Formula, Symmetry, Case, Theory, Theoretical widest gap near the Fermi level [eV], Theoretical gap between filled and empty levels [eV]
boron phosphide (BP), -, "neutral boron on the phosphorus site (BP) in a sheet, 32-atom cell", optB86b-vdW, 0.672, 0.162
Mg3ZnF8, Pmmm, -, r2SCAN0, 9.075, 9.075